First-principles data

According to r²SCAN+rVV10, the reaction Ru(dmbd)(CO)2* + H2 → Ru(dmbd)(CO)(H2)* + CO on a-TiO2 with 4.1 OH groups per nm² after chemisorption of Ru(DMBD)(CO)3 as Ru(DMBD)(CO)2* with loss of CO (in-plane cell area 1.46 nm²) (remark: one patch of a glass that a learned potential made) has a Bader charge of the reacting Ru atom at the transition state of 0.78 e and a Bader charge of the reacting C atom at the transition state of 1.20 e.
At the r²SCAN+rVV10 level, the reaction Ru(EtCp)2 → C14H17Ru* + H* (by C-H scission; Ru(EtCp)2 = bis(ethylcyclopentadienyl)ruthenium) at a full inhibitor layer of ethanol (bound by EtOH → C2H5O* + ½ H2; 5.7 per nm²) on bare Ru(0001) (1.57 nm² cell) (remark: the inhibitors move aside, over an unknown barrier) shows a Bader charge of the reacting Ru atom at the transition state of 0.11 e, a Bader charge of the reacting C atom at the transition state of -0.18 e and a Bader charge of the reacting H atom at the transition state of -0.05 e.
At the r²SCAN+rVV10 level, the reaction Ru(tmm)(CO)3 → Ru(tmm)(CO)2* + CO* (Ru(tmm)(CO)3 = tricarbonyl(trimethylenemethane)ruthenium) at a full inhibitor layer of (dimethylamino)trimethylsilane (bound by SiMe3(NMe2) → SiC5H14N* + ½ H2; 1.8 per nm²) on bare Pt(111) slab (in-plane cell area 1.67 nm²) (remark: the inhibitors move aside, over an unknown barrier) shows a Bader charge of the reacting Ru atom at the transition state of 0.67 e and a Bader charge of the reacting C atom at the transition state of 0.99 e.
According to r²SCAN+rVV10, the reaction Ru(EtCp)2 → Ru(EtCp)* + EtCp* (Ru(EtCp)2 = bis(ethylcyclopentadienyl)ruthenium) at a full inhibitor layer of trichloro(propyl)silane (bound by Si(nPr)Cl3 → SiC3H7Cl2* + Cl*; 2.0 per nm²), less one molecule per cell, on bare Cu(111) slab (in-plane cell area 1.48 nm²) (remark: an unconfirmed saddle; the inhibitors move aside, over an unknown barrier) has a Bader charge of the reacting Ru atom at the transition state of 0.55 e.
At the r²SCAN+rVV10 level, the reaction HfCl4 → HfCl3* + Cl* at a full inhibitor layer of acetic acid (bound by AcOH + OH* → C2H3O2* + H2O; 3.8 per nm²), less one molecule per cell, on disordered RuO2 layer on Ru(0001), with 3.8 OH per nm² (a model of ruthenium's native oxide) (1.57 nm² cell) (remark: one patch of a glass that a learned potential made; the reference layer relaxed to a lower form) shows a Bader charge of the reacting Ru atom at the transition state of 1.20 e, a Bader charge of the reacting Hf atom at the transition state of 2.54 e and a Bader charge of the reacting Cl atom at the transition state of -0.50 e.
According to r²SCAN+rVV10, the reaction Ru(tmm)(CO)3 → Ru(tmm)(CO)2* + CO* (Ru(tmm)(CO)3 = tricarbonyl(trimethylenemethane)ruthenium) at a full inhibitor layer of trimethoxy(propyl)silane (bound by Si(nPr)(OMe)3 → SiC5H13O2* + CH2O* + ½ H2; 2.0 per nm²) on bare W(110) slab (in-plane cell area 1.48 nm²) (remark: other bonds change too; the inhibitors move aside, over an unknown barrier) has a Bader charge of the reacting Ru atom at the transition state of 0.80 e and a Bader charge of the reacting C atom at the transition state of -0.07 e.
According to r²SCAN+rVV10, the reaction RuO3(OH)* + H2 → RuHO2(OH)2* on TiN(111), with a full layer of O in the places of the next N, and H on one O in three, carrying the product of O-H* + RuO4 → O* and (RuO4·H)* (in-plane cell area 0.93 nm²) (remark: the reference surface relaxed to a lower form) has a Bader charge of the reacting Ru atom at the transition state of 1.41 e and a Bader charge of the reacting O atom at the transition state of -1.04 e.